Crystal; System; Functional; Remark; Result
dissociation of adsorbed CH₂OH into HCHO* and H* on Al-terminated θ-CuAl₂(001); -; harmonic transition-state theory on rev-vdW-DF2; this method missed its lab check on barriers; "200 °C forward rate constant, log10(k/s⁻¹) 9.3; 300 °C forward rate constant, log10(k/s⁻¹) 9.9; 400 °C forward rate constant, log10(k/s⁻¹) 10.3; log10 of the reverse reaction rate per site in s⁻¹ at unit coverages and 300 °C -0.1"
reaction Ru(dmbd)* → Ru(CH3C(CH)C(CH2)CH3)* + H* on Ru(0001); dmbd: 2,3-dimethylbutadiene; harmonic transition-state theory on RPBE//rev-vdW-DF2; -; "200 °C forward rate constant, log10(k/s⁻¹) 3.6; 300 °C forward rate constant, log10(k/s⁻¹) 5.1; 400 °C forward rate constant, log10(k/s⁻¹) 6.1; log10 of the reverse reaction rate per site in s⁻¹ at unit coverages and 300 °C 8.1"
the reaction CuI* + Zn* → ZnI* + Cu* on Cu(111); -; harmonic transition-state theory on optB88-vdW//rev-vdW-DF2; "the same calculation in rev-vdW-DF2 missed its lab check on barriers; no saddle, and the path may rise further"; "200 °C forward rate constant per site at unit coverages, log10(k/s⁻¹) 11.0; 300 °C forward rate constant per site at unit coverages, log10(k/s⁻¹) 11.3; 400 °C forward rate constant per site at unit coverages, log10(k/s⁻¹) 11.5; log10 of the reverse reaction rate per site in s⁻¹ at unit coverages and 300 °C 13.0"
decomposition of adsorbed SiHBr₂ to adsorbed SiHBr and adsorbed Br on the silicon-terminated (101̄1) face of hexagonal MoSi₂; -; harmonic transition-state theory on optB88-vdW//rev-vdW-DF2; "the same calculation in rev-vdW-DF2 missed its lab check on barriers; the surface itself rearranges; an earlier saddle may be higher"; "200 °C forward rate constant, log10(k/s⁻¹) 11.8; 300 °C forward rate constant, log10(k/s⁻¹) 11.9; 400 °C forward rate constant, log10(k/s⁻¹) 12.0; log10 of the reverse reaction rate per site in s⁻¹ at unit coverages and 300 °C 5.2"
PO* → O* + P* on Mo(321); -; harmonic transition-state theory on optB88-vdW//rev-vdW-DF2; the same calculation in rev-vdW-DF2 missed its lab check on barriers; "200 °C forward rate constant, log10(k/s⁻¹) 12.8; 300 °C forward rate constant, log10(k/s⁻¹) 12.8; 400 °C forward rate constant, log10(k/s⁻¹) 12.8; log10 of the reverse reaction rate per site in s⁻¹ at unit coverages and 300 °C 0.2"
the reaction Me-amd* + H2O* → HMe-amd* + OH* on Ir(111); HMe-amd: N,N'-dimethylacetamidine, Me-amd: N,N'-dimethylacetamidinate; harmonic transition-state theory on RPBE//rev-vdW-DF2; -; "200 °C forward rate constant per site at unit coverages, log10(k/s⁻¹) 1.4; 300 °C forward rate constant per site at unit coverages, log10(k/s⁻¹) 2.9; 400 °C forward rate constant per site at unit coverages, log10(k/s⁻¹) 4.0"
reaction RhO(EtCp)* → RhO* + (EtCp)* on Rh(111); -; harmonic transition-state theory on r²SCAN+rVV10//rev-vdW-DF2; "the same calculation in rev-vdW-DF2 missed its lab check on barriers; DFT didn't follow the whole path; the slab's lower magnetic state isn't used"; "200 °C forward rate constant, log10(k/s⁻¹) 4.8; 300 °C forward rate constant, log10(k/s⁻¹) 6.1; 400 °C forward rate constant, log10(k/s⁻¹) 7.0; log10 of the reverse reaction rate per site in s⁻¹ at unit coverages and 300 °C 7.0"
the reaction CH3CH2CH2CH* → CH3CH2CH2C* + H* on N/Ti-terminated TiN(100); -; harmonic transition-state theory on r²SCAN+rVV10//rev-vdW-DF2; the same calculation in rev-vdW-DF2 missed its lab check on barriers; "200 °C forward rate constant, log10(k/s⁻¹) 1.9; 300 °C forward rate constant, log10(k/s⁻¹) 3.9; 400 °C forward rate constant, log10(k/s⁻¹) 5.3; log10 of the reverse reaction rate per site in s⁻¹ at unit coverages and 300 °C 8.4"
SiF₂(CH₃)₂* dissociation into SiF₂CH₃* and CH₃* on W(110); -; harmonic transition-state theory on r²SCAN+rVV10//rev-vdW-DF2; "the same calculation in rev-vdW-DF2 missed its lab check on barriers; the saddle is mainly another motion than the bond's breaking"; "200 °C forward rate constant, log10(k/s⁻¹) 6.5; 300 °C forward rate constant, log10(k/s⁻¹) 7.3; 400 °C forward rate constant, log10(k/s⁻¹) 7.8; log10 of the reverse reaction rate per site in s⁻¹ at unit coverages and 300 °C -3.9; log10 γ at 300 °C, γ = reaction probability per gas-surface collision -4.0"
reaction NbHCp2* → NbH(Cp)* + (Cp)* on Si-terminated NbSi2(10-12); -; harmonic transition-state theory on RPBE//rev-vdW-DF2; "the barrier may be far too high, as the path may not begin at the reactant's lowest pose; the saddle is mainly another motion than the bond's breaking"; "200 °C forward rate constant, log10(k/s⁻¹) -0.5; 300 °C forward rate constant, log10(k/s⁻¹) 1.9; 400 °C forward rate constant, log10(k/s⁻¹) 3.6; log10 of the reverse reaction rate per site in s⁻¹ at unit coverages and 300 °C -8.3"
the reaction SiCl3N(CH3)2* → N(CH3)2* + SiCl3* on Si-terminated PtSi(011) (axes b < a < c); -; harmonic transition-state theory on r²SCAN+rVV10//rev-vdW-DF2; the same calculation in rev-vdW-DF2 missed its lab check on barriers; "200 °C forward rate constant, log10(k/s⁻¹) 5.2; 300 °C forward rate constant, log10(k/s⁻¹) 6.5; 400 °C forward rate constant, log10(k/s⁻¹) 7.4; log10 of the reverse reaction rate per site in s⁻¹ at unit coverages and 300 °C -5.6; log10 γ at 300 °C, γ = reaction probability per gas-surface collision -3.0"
elementary step P2* → 2 P* on Al₃Sc(111) with mixed Al/Sc termination; -; harmonic transition-state theory on r²SCAN+rVV10//rev-vdW-DF2; the same calculation in rev-vdW-DF2 missed its lab check on barriers; "200 °C forward rate constant, log10(k/s⁻¹) 7.1; 300 °C forward rate constant, log10(k/s⁻¹) 8.0; 400 °C forward rate constant, log10(k/s⁻¹) 8.7; log10 of the reverse reaction rate per site in s⁻¹ at unit coverages and 300 °C 0.0"